antifluorite dimagnesium carbide, -1.5% (001) biaxial strain by DD-r²SCANH => calculated bandgap 1.64 eV